DFT results

PbAs<sub>2</sub>O<sub>6</sub> (#162)
functional: HSE06 hybrid DFT
theoretical energy gap: 3.8 eV

Cu<sub>2</sub>MoO<sub>4</sub> (#2)
functional: DD-r2SCANH with spin-orbit coupling
theoretical energy gap: 1.6 eV

Pb<sub>31</sub>WSe<sub>32</sub> (#42)
functional: r2SCAN+rVV10
theoretical energy gap: 0.0 eV

YZrRu<sub>2</sub> (#123)
functional: DFT (PBEsol)
theoretical energy gap: 0.0 eV